DFT results

monoclinic K<sub>2</sub>TeBr<sub>6</sub> by r2SCAN+rVV10 -> energy required to release solid Br 0.62 eV/atom, mass of bromine liberated in step 1 relative to initial sample mass 46.6 %
HfMg<sub>2</sub>Br<sub>6</sub> in P3m1 by r2SCAN+rVV10 (remark: the crystal is unstable) -> energy required to release solid Br 1.40 eV/atom